{"formula": "M-type LuTaO4", "sg": "C2/c", "case": "at 5 GPa", "xc": "r2SCAN", "enthalpy relative to the P4̄m2 phase [meV per atom]": -175.7}